PBEsol on HSE06 geometries run on β-Ga2O3 [C2/m], Be on Ga's site next to Fe on Ga's site, charge -1, spin 5/2, on the Ga site with 4 O at a mean 1.84 Å and the Ga site with 6 O at a mean 2.00 Å, about C1 symmetry, nucleus: O with 3 Ga at 1.87 to 2.08 Å and 1 Fe at 2.13 Å, 2.13 Å from the atom with the most spin finished: isotropic hyperfine parameter a for ¹⁷O = -10.0 MHz, A_dip(¹⁷O) (A∥ = A_iso + 2A_dip) = -2.59 MHz, ¹⁷O C_Q = -2.92 MHz, N↑ − N↓ in the atom's Voronoi cell = 0.083 electrons
DFT (PBEsol) run on diffusion of Th in the plane of the coincidence interface of Ir(111) with Si-terminated 3C-SiC(111), matched at 4:3 surface cells, rotated by 30°, SiC strained by 1.9% and 1.9% (remark: the same calculation in r2SCAN missed its lab check; an idealized interface) finished: segregation energy relative to the most stable site in bulk Ir (negative = favourable) = -1.79 eV
HSE06 on r2SCAN geometries run on a-In–Ga–Zn–O with cation ratio In:Ga:Zn = 1:3:2, O atom (bonded to 2 Ga and 1 Zn; 3.28 Å from the defect) at an O vacancy with one H 2.6 Å away (charge -1; as H on metal; the missing O was bonded to 1 Ga and 3 Zn; the metals nearest to the vacant site are Ga at 1.5 Å, Zn at 1.7 Å, Zn at 1.8 Å, Zn at 3.0 Å and Ga at 3.3 Å) (remark: such values missed their lab check; a learned potential made the glass; metals trap two of the electrons, and in HSE06 such forms are almost never as stable as charge +1) finished: ¹⁷O quadrupole coupling constant (C_Q) = 6.01 MHz
r2SCAN+rVV10 run on F-terminated α-Al2O3(0001) (15.3 F/nm²), ligand transfer F* + AlCl(CH3)2 → CH3* + AlFCl(CH3), which hands CH3 to a top Al atom (originally bonded to 3 O and 3 F; already with 2 CH3 in place of as many F), 1.37 nm² cell (remark: not checked against measurements; a surface atom is also pulled from its site; other bonds change too) finished: reaction energy at infinite separation of both reactants and products = 1.77 eV, ΔE_rxn (separated reactants → adsorbed products, before desorption) = 0.53 eV, desorption energy of the product molecule = 1.25 eV
RPBE on rescaled r2SCAN geometries run on tantalum carbide [#225], free-standing 0.67 nm thick (100) film, 3 atomic layers finished: density of states at the Fermi level = 0.315 states/(eV atom)
RPBE run on Nb diffusion along the Σ7 (21-30)[0001] symmetric tilt grain boundary in hcp Ru (remark: the same calculation in r2SCAN missed its lab check) finished: diffusion activation energy along [4-510], including any defect formation = 3.89 eV
r2SCAN meta-GGA run on ditantalum nitride [#162], vacancy-assisted sodium migration, on Ta's site, paired with a vacancy of Ta finished: Bader charge of Na in the lowest-energy configuration = 0.78 e, μ(Na) in the lowest-energy state = 0 Bohr magnetons, defect relaxation volume in the ground state = -3.2 Å³, shortest Na-N distance in the lowest-energy state = 2.22 angstrom
optB86b-vdW on r2SCAN geometries run on ZrSi2 [Cmcm], Bi on Zr's site (remark: not checked against measurements) finished: Bi impurity formation energy, referenced to bulk Bi and bulk Zr = 5.54 eV